DFT results

compound, space group, theory, result
RhNiCuAl3, P4mm, optB88-vdW, calculated band gap 0.00 eV
InGaAl4Te6, Cm, r2SCAN+D4, mean electron effective mass 0.40 electron masses